Within PBEsol, ZnSiS3 (Cc) (+3% uniaxial strain along [001], other dimensions held) (remark: doubtful) is found to have a hole conductivity effective mass (directional harmonic mean) of 1.487 mₑ.
SnGeSi2O8 (P1) (-1.2% biaxial strain in the (001) plane) was studied in PBEsol (remark: doubtful), where its hole conductivity effective mass (directional harmonic mean) equals 3.247 mₑ.
Within revTPSS, Lu2GaAlO6 (P-6m2) is found to have a hole conductivity effective mass (directional harmonic mean) of 1.136 mₑ.
Within PBE, BaSrTi2O6 (Amm2) (remark: doubtful) is found to have a hole conductivity effective mass (directional harmonic mean) of 1.372 mₑ.